First-principles data

Q: What does r²SCAN+rVV10 give for the (010) surface of CuSb2F12 (space group P-1) (ending in 2 F (out of 6 F) over Sb, 4 F (out of 6 F) and Cu)?
A: The Cu magnetic moment (topmost sites, within atomic spheres) is 0.80 μB.

Task: estimate the r²SCAN+rVV10 with HSE06 band edges result for F_Se in skippenite (Bi2TeSe2) (in the growth that favours it most) (remark: further charges may be stable).
Answer: defect formation energy of the +1 charge state for EF at the valence band edge -0.02 eV and defect formation energy of the -1 charge state for EF at the valence band edge 2.24 eV

Task: estimate the r²SCAN result for the (0 0 1) facet of KY(SeO3)2 (space group Pnma) (outermost layer 2 O, subsurface Se and Y).
Answer: calculated energy gap at the surface 4.51 eV

Q: What does RPA+ on HSE06's orbitals give for vacancy-assisted diffusion of substitutional Zr on Ti sites in TiO2 (rutile, q=-4) (remark: this method missed its lab check)?
A: The energy barrier to migration along [0 0 1] is 2.26 eV.

Q: What does r²SCAN with HSE06 band edges give for Eu_Ca in SrCaSi (space group Pnma) (in the growth that favours it most)?
A: The defect formation energy of the +1 charge state for EF at the valence band edge is -0.24 eV and the defect formation energy of the 0 charge state for EF at the valence band edge is -0.04 eV.

Task: estimate the r²SCAN result for the (1 1 0) facet of ordered Hg0.25Zn0.75S (space group Pmn21) (outermost layer HgS, subsurface ZnS).
Answer: surface energy γ 0.4 J/m²

Task: estimate the HSE result for the (1 0 0) facet of CaMoO4 (space group I41/amd) (outermost layer O, subsurface CaMoO2, from the bulk band edges).
Answer: IP 8.9 eV

Task: estimate the r²SCAN result for the (1 0 0) facet of ZrPtSi (space group Pnma) (outermost layer Zr, subsurface Pt).
Answer: vacuum work function 2.8 eV